Calculated properties

r2SCAN+U+rVV10 predicts that CoWO₃(CO₃) (P2₁/c, #14) has a formation energy from the elements of -1.78 eV atom⁻¹.

r2SCAN+rVV10 predicts that AgRuS3 (R-3c) has a density of 5.86 g/cm3, a ΔE vs. competing phases of 350 meV atom⁻¹ and an E_coh per atom of 3.95 eV atom⁻¹.

DFT (r2SCAN) gives Sc₂Mo₃ (I4/mmm, #139) a net magnetic moment μ of 0.00 μB/atom.

DFT (r2SCAN) gives a (101̄1)-oriented surface of Sc₂Au₄ZnAl (P3̄m1, #164) a WF of 3.47 eV.

DFT (r2SCAN) predicts that the (110) surface of TiP2S6 (Fdd2) has a surface formation energy of 0.16 J m⁻².

DFT (r2SCAN) gives dimanganese phosphide (Fm3̄m, #225) a shear modulus of 61 GPa and a Young's modulus of 142 GPa.

DFT (r2SCAN) gives MgCoC (Pnma, #62) a net magnetic moment μ of 0.00 μB/atom.

rev-vdW-DF2 predicts that Ta₂S₅ (C2/m, #12) has an atomic volume of 21.2 A^3/atom.